Simulation summary

[r2SCAN] beta-CdP₂, Coᵢ: volume change on inserting one Co atom = 22.8 Å3, change in total magnetic moment of the cell on adding one Co atom = 1 μB
[HSE06, as a correction to r2SCAN+rVV10] Br₂CsF in P4/mmm, #123, (110)-oriented surface: ionisation potential at the HSE06 level = 6.53 eV, HSE06 electron affinity of the most stable surface = 3.29 eV
[r2SCAN+U] Mg24Ni7VO32 in Pm-3m: bulk modulus B = 177 GPa
[the study of adsorption in BEEF-vdW (on RPBE's structures)] As₂MgNi₅ in Immm, #71, (110)-oriented surface: standard deviation of the hydrogen adsorption energy over the BEEF-vdW ensemble = 0.09 eV, standard deviation of the sulfur adsorption energy over the BEEF-vdW ensemble = 0.13 eV, spread of the difference between the H* and S* binding energies across the BEEF-vdW ensemble = 0.13 eV
[rev-vdW-DF2] ScSe₄Te in C2/m, #12, (311̄)-oriented surface: surface energy per unit area = 0.29 J m⁻²
[r2SCAN+rVV10] Y5AuTe4 in I4/m, (001) surface: surface energy per unit area = 0.70 J m⁻²
[LDA] CTi₂Zn MAX phase, (202̄1)-oriented surface: surface energy per unit area = 2.07 J m⁻²
[r2SCAN] MnPt₅ in Cmmm, #65, (151)-oriented surface: surface energy per unit area = 2.01 J m⁻²
[HSE06] Pt₃S₄ in R3̄m, #166: calculated Eg = 0.00 eV
[r2SCAN] AlCFe₃ in R3̄m, #166, (101̄1)-oriented surface: surface energy per unit area = 1.98 J m⁻²
[r2SCAN+rVV10] ordered Bi₂Te₂.₅S₀.₅ in R3̄m, #166, temperature: 700, phases: crystal: mean atomic volume of the crystalline phase from first-principles MD at 700 K = 34.60 Å3/atom
[PBEsol] BaBe₂O₄Zn in P6̄2c, #190: bulk modulus B = 128 GPa
[r2SCAN] As₁₆CaSn₈Zn₇ in I4̄, #82, (112)-oriented surface: surface energy per unit area = 0.67 J m⁻²
[r2SCAN] C₄GaV₈ in C2/m, #12: shear modulus μ = 88 GPa, Young's modulus E = 233 GPa
[r2SCAN+rVV10] ordered inverse spinel O₄SnZn₂ in P4₁22, #91: cell volume per atom = 11.5 Å3/atom
[r2SCAN+rVV10] FeS₆Ta₂ in Cm, #8: barrier height for layer gliding = 1.64 meV Å⁻², sliding barrier ΔE_slide (larger value if there are two inequivalent gaps) = 1.64 meV Å⁻²
[r2SCAN] HfP₂Sr in R3̄m, #166: bulk modulus B = 83 GPa
[r2SCAN] Co₁₆Ge₈PbTi₇ in Fm3̄m, #225: largest site-resolved magnetic moment = 1.26 μB, saturation magnetic polarisation Js = 0.47 T, magnitude of the spin polarisation P at the Fermi energy = 100 %, E(lowest non-FM order) − E(FM) = 124 meV per magnetic atom
[r2SCAN+U] Ba₁₅Cu₈O₂₄Sc in P1, #1: shear modulus μ = 37 GPa, Young's modulus E = 96 GPa
[RPA on RPBE's orbitals, for r2SCAN+rVV10's lowest face] CsCl-type PtSc: E_surf (RPA) = 1.51 J m⁻²
[r2SCANh] Bi8MnIr7O32 in P1 (remark: the magnetic order is undecided): net magnetization = 0.02 μ_B/atom
[r2SCAN] cubic Pb2ScTaO6 in Fm-3m: cell volume per atom = 13.4 Å3/atom
[r2SCAN+rVV10] CSc₄ in P3̄m1, #164 (remark: the magnetic order is undecided): net magnetization = 0.28 μ_B/atom
[r2SCAN] Sm3Hg5Cd in P63/mcm: density ρ = 11.59 g/cm3, formation energy with respect to competing phases = 11 meV atom⁻¹, density of states at the Fermi energy = 0.55 per eV per atom